Formula & Space group & Theory & Result \\
\hline
Ag2FeSnSe4 & Pmn21 & HSE06 & calculated direct gap E_g^dir 0.95 eV \\
Ta2Co2AlSb & I-42d, tetragonal & HSE06 & calculated direct gap E_g^dir 1.37 eV \\
LiSn2O3(OH)3 & Cm, monoclinic & HSE06 & calculated direct gap E_g^dir 4.97 eV \\
Nb3F7 & Cmce, orthorhombic & HSE06 & calculated direct gap E_g^dir 1.87 eV; calculated electronic band gap E_g with SOC included 1.84 eV \\
LiScHf4Zr15O39 & P1, triclinic & HSE06 & calculated direct gap E_g^dir 2.17 eV \\
CdZnP4 & Pc, monoclinic & HSE06 & calculated direct gap E_g^dir 2.44 eV \\
Cs3BiS3 & P2_13, cubic & HSE06 & calculated direct gap E_g^dir 3.29 eV; calculated electronic band gap E_g with SOC included 3.07 eV \\
Cu2HgGeTeS3 & Cm, monoclinic & HSE06 & calculated direct gap E_g^dir 0.91 eV; theoretical density 5.84 g cm⁻³; energy relative to competing phases 61 meV atom⁻¹ \\
RuIrF6 & R-3, rhombohedral & HSE06 & calculated direct gap E_g^dir 2.50 eV; calculated electronic band gap E_g with SOC included 2.39 eV \\
Rb3Bi2V3O12 & C2/c & HSE06 & calculated direct gap E_g^dir 4.26 eV; calculated electronic band gap E_g with SOC included 3.88 eV \\
Ni3SiO5 & C2/m, monoclinic & r2SCAN+U & calculated direct gap E_g^dir 2.82 eV \\
BeB12H12 & P4_2/m, tetragonal & HSE06 & calculated direct gap E_g^dir 6.05 eV \\